Calculated properties

| compound | space group | case | theory | remark | total magnetic moment per atom [Bohr magnetons per atom] |
|---|---|---|---|---|---|
| Cr2TeO6 | P42/mnm | - | DFT-PBE | not the ground state | 0.7 |
| FeCoB | Cm | +0.8% uniaxial strain along [010] | DFT-PBEsol | - | 0.9 |